Simulation summary

Sr₂GaGe (space group Amm2); r2SCAN; elastic constant (C44): 26.6 GPa; elastic constant (C55): 28.8 GPa; elastic constant (C66): 39.2 GPa